We ran PBEsol ΔSCF on r²SCAN+rVV10 geometries on an In atom (bonded to 2 Si of the surface) of reacted InCl3 (split into In (on Si) and 3 × Cl (on Si)) on bare Si(100), with buckled dimers (p(2×2)) (coverage 0.85 per nm²) (remark: its lab check passed, but had no case like this; its calibration, in a metal, may not carry over; other products may be lower; less sure, as electrons probably drifted into a level that the hole pulls down) and found that its In 3d5/2 core-level binding energy (CLBE, from the surface's pre-adsorption vacuum level, aligned to one measured peak) is 449.66 eV.
We ran r²SCAN+rVV10 on (1,3-cyclohexadiene)(p-cymene)ruthenium adsorbed on a full inhibitor layer of aniline (bound by aniline → C6H6N* + ½ H2; 1.9 per nm²) on bare Ru(0001) (1.57 nm² cell) and found that its minimum H(molecule)–Ru(surface) distance is 2.60 Å, its vertical distance of the precursor's Ru above the undisturbed layer's highest heavy atom is 2.9 Å and its sum of the Bader net atomic charges over the adsorbed molecule is -0.04 e.
When polar orthorhombic (Pca21) Hf0.5Zr0.5O2 with Y on 6.25% of the cation sites and compensating vacancies on 1.56% of the O sites ((111) film at -3% biaxial strain, one quasi-random Hf15Zr15Y2O63 cell, uniform polarization reversal through the tetragonal structure) is calculated with LDA (remark: not checked against measurements), the polarization reversal barrier is 30.4 meV per formula unit, the end-point energy difference of the switching path (final minus initial) at fixed dopant arrangement is 18.3 meV per formula unit and the half the switched polarization along c is 53.7 μC/cm².
When titanium at an interstitial site in ordered Sc0.125Al0.875N (Cm) (ordered alloy) is calculated with HSE06 (remark: a lower state may be missing; less sure for a partly filled d or f shell; the host's gap may be too narrow; this method missed its lab check), the donor level (+1/0) above Ev is 4.69 eV and the donor level (+1/0) below Ec is 0.69 eV.
When an O vacancy in amorphous InGaZnO4 (168-atom sample no. 4) is calculated with HSE06 + transition-state theory with r²SCAN prefactors (remark: a learned potential made the glass; not checked against measurements), the log₁₀(D / cm² s⁻¹) at 100 °C for EF = E_CBM, including trapping at q = 0 is -21.4, the log₁₀(D / cm² s⁻¹) at 200 °C for EF = E_CBM, including trapping at q = 0 is -17.1, the log₁₀(D / cm² s⁻¹) at 300 °C for EF = E_CBM, including trapping at q = 0 is -14.3 and the log₁₀(D / cm² s⁻¹) at 400 °C for EF = E_CBM, including trapping at q = 0 is -12.3.
We ran ωB97X-D3(BJ) on gaseous CaS⁺ (doublet, cation of: calcium monosulfide) and found that its Hirshfeld atomic charge of Ca is 1.24 e, its Hirshfeld atomic charge of S is -0.24 e, its integrated spin density on the Ca atom (Hirshfeld partitioning) is 0.08 and its integrated spin density on the S atom (Hirshfeld partitioning) is 0.92.
When Sn2 Zr1 (Fddd) (r2SCAN-optimized geometry with lattice parameters a < b < c) is calculated with r²SCAN, the average Fermi velocity is 8.12 ×10⁵ m/s.
We ran rev-vdW-DF2 on CH3C on Ir(111) (1.03 nm² surface supercell) (remark: a forced packing, past saturation) and found that its work function at an adsorbate density of 10.7 nm⁻² is 3.07 eV, its q_Bader per adsorbate (average, 10.7 nm⁻²) is -0.28 e, its work function at an adsorbate density of 11.6 nm⁻² is 2.93 eV and its q_Bader per adsorbate (average, 11.6 nm⁻²) is -0.29 e.
When the elementary step MoF5* + H* → MoF4* + HF* on hexagonal MoSi2(10-11) with Si termination is calculated with harmonic transition-state theory on rev-vdW-DF2 (remark: this method missed its lab check on barriers; the surface itself rearranges), the base-10 logarithm of the per-site forward rate constant in s⁻¹ at 200 °C and unit coverages is -3.7, the base-10 logarithm of the per-site forward rate constant in s⁻¹ at 300 °C and unit coverages is -0.6, the base-10 logarithm of the per-site forward rate constant in s⁻¹ at 400 °C and unit coverages is 1.5 and the log10 of the reverse rate constant in s⁻¹ at 300 °C, per site at unit coverages is 5.4.
When a regular Si-Si bond (charge 0; 1.4 Å into the Si0.75Ge0.25 from the interface; nearest its centre are Si at 1.1 Å, Si at 1.1 Å and O at 2.2 Å) in a stack of Si0.75Ge0.25(001)/SiO2 heterostructure with the Si0.75Ge0.25 epitaxially strained to Si is calculated with PBEsol on HSE06 geometries (remark: atoms' shifts narrowly missed their lab check; one small model of the interface; the alloy is an ordered stand-in; atoms move off their sites), the defect-induced Si 2p BE shift in the initial-state approximation (one atom, 2.9 Å from the defect center) is 0.08 eV, the defect-induced Si 2p XPS binding energy shift in the initial-state approximation for the one atom of the lower-valued of 2 types located 3.2 Å from the center of the defect is 0.04 eV, the initial-state Si 2p BE shift due to the defect for the atom with the higher of 2 distinct values 3.2 Å from its center is 0.25 eV, the defect-induced Si 2p BE shift in the initial-state approximation (one atom, 3.4 Å from the defect center) is 0.07 eV, the defect-induced O 1s BE shift in the initial-state approximation (one atom, 3.5 Å from the defect center) is 0.25 eV and the defect-induced Si 2p BE shift in the initial-state approximation (one atom, 3.7 Å from the defect center) is 0.12 eV.
We ran HSE06 on a substitutional silicon impurity at the nitrogen site in Ga1 N1 (charge 0, spin 1/2, about C1 symmetry, nucleus: Si with 4 Ga at 2.22 to 2.31 Å, part of the defect and with the most spin) (remark: the isotropic part lacks core polarization) and found that its ²⁹Si A-tensor principal component of least magnitude is 59.8 MHz, its intermediate-magnitude principal value of the ²⁹Si hyperfine tensor is 60.4 MHz and its largest-magnitude principal component of A(²⁹Si) is -125 MHz.
We ran r²SCAN with semicore states on an O atom (bonded to 3 In at 2.06 to 2.11 Å) in a-In2O3 (non-defective cell, melt-quench realization 4) (remark: such values missed their lab check; a learned potential made the glass) and found that its electric quadrupole coupling constant C_Q of the O-17 nucleus is 6.09 MHz.
We ran rev-vdW-DF2 on cyclo[C(CH2CH3)(SiH2)CHCHCHCH]* + * → cyclo[C(CH2CH3)(SiH)CHCHCHCH]* + H* on NiSi(111) (Ni/Si-terminated) (remark: this method missed its lab check; the surface itself rearranges; a lower path, on which other bonds change too, may exist; the barrier may be too low, as DFT didn't follow the whole path) and found that its transition-state energy relative to the adsorbed reactant is 0.25 eV.
When the gas-phase reaction SnH3(NCO) → SnH2 + HNCO is calculated with transition-state theory on ωB97M-V//PBE0-D3(BJ) (remark: not checked against measurements), the log10 of the first-order rate coefficient at the high-pressure limit, in s⁻¹, at 200 °C is -11.4, the log10 of the first-order rate coefficient at the high-pressure limit, in s⁻¹, at 300 °C is -7.0 and the log10 of the first-order rate coefficient at the high-pressure limit, in s⁻¹, at 400 °C is -3.9.
When H interstitial in an amorphous In-Zn mixed oxide (In:Zn = 2:1 by moles of metal) (Fermi level at the conduction band minimum (CBM), statistics over 32 possible electron trap sites) is calculated with r²SCAN (remark: a learned potential made the glass), the fraction of sites where charge state +1 has the lowest formation energy is 100 %.
When the gas-phase ion-pair formation e⁻ + BH(NMe2) → BH⁻ + NMe2⁺ + e⁻ is calculated with B2GP-PLYP-D3(BJ)//ωB97X-D3(BJ) (remark: not checked against measurements; a ground state's spin is unsure; the ion is taken intact, though it has a lower isomer), the thermochemical threshold at 0 K is 13.41 eV.
We ran HSE06 (partly with r²SCAN force constants) + T-matrix on a substitutional zirconium impurity at the carbon site in β-SiC (q = +2, Zr displaced from the lattice site on relaxation, similar to a vacancy–interstitial complex) (remark: not checked against measurements; the defect's scattering is probably a little low; a weak resonance can come from the cell's size; from a small supercell, whose images affect the defect strongly) and found that its phonon-scattering resonance frequency f_res is 5.1 THz.
We ran rev-vdW-DF2 on the saddle point for N migration into the Cu(100) surface (θ_N = 1.7 atoms/nm², between the lowest energy minima in the depth ranges 0–2.15 Å and 2.15–4.3 Å) and found that its largest atomic displacement in the host lattice is 0.64 Å and its strain energy in the host matrix is 1.10 eV.
When the band of the Si-O stretch of O bonded to Hf and Si (mixed with the symmetric Hf-O stretch of O bonded to Hf and Si; the higher in wavenumber of 2 such; one mode per cell) at the reacting site after the step Hf-O-H* + SiCl4 → Hf-O-SiCl3* + HCl (earlier: HfCl4 binds at O-H and loses Cl as HCl, then H2O replaces the grafted group's Cl with OH, releasing HCl (three times)) on SiO2(101) (α-cristobalite, 4.9 single silanols/nm²) (1.6 nm² supercell) is calculated with rev-vdW-DF2 (remark: such values missed their lab check in r2SCAN+rVV10; the product may have lower forms), the harmonic vibrational frequency is 1036 cm^-1.
We ran ωB97X-D3(BJ) on gaseous CoF(CO) (name: carbonylfluorocobalt) and found that its Hirshfeld atomic charge of Co is 0.38 e, its Hirshfeld atomic charge of F is -0.38 e, its total Hirshfeld charge of the carbon monoxide ligand is 0.00 e, its integrated spin density on the Co atom (Hirshfeld partitioning) is 2.08, its integrated spin density on the F atom (Hirshfeld partitioning) is 0.02 and its Hirshfeld spin population of the CO ligand is -0.10.
When an O vacancy in a stack of amorphous HfO2 sandwiched between TaN(001) electrodes (2.1 Å from the terminating plane of the electrode at interface 1, local bonding 3 Hf + 1 Ta, density per area 8.0×10¹³ cm⁻²) is calculated with PBEsol (remark: one site in one model), the number of electrons transferred from the defect to the electrode (Bader) is 0.40.
We ran rev-vdW-DF2//r²SCAN+rVV10 on the reaction MoCl5 → MoCl4* + Cl* at a full inhibitor layer of acetylacetone (enol) (bound by Hacac → C5H7O2* + ½ H2; 3.3 per nm²), less one molecule per cell, on bare Mo(110) (1.54 nm² cell) (remark: not checked against measurements) and found that its E(adsorbed products) − E(separated reactants) is -2.59 eV.
We ran ωB97M-V/SMD//B3LYP-D4 on the aqueous oxidation of the Si-H bond of Si-H at a corner of a ten-atom cage cut from silicon and capped with H, as on a (111) face (a cluster model of silicon) by H2O2 (3 further explicit waters, etchant at 1 mol/L, multistep oxidation) (remark: this method missed its lab check; the change with temperature is unreliable) and found that its Δ‡G at 80 °C (greatest increase from the reactants or any preceding local minimum) is 155.8 kJ/mol and its log10 k (Eyring, per bond, k in s⁻¹, 80 °C, 1 M etchant) is -10.2.
We ran ωB97M-V/C-PCM//B3LYP-D4 with no outer waters and a literature proton hydration energy on the deprotonation of [MoOF4(HF)] to [MoOF5]⁻ and H⁺ in aqueous solution (remark: the same calculation in ωB97M-V/SMD missed its lab check) and found that its pK_a at 25 °C is -15.3.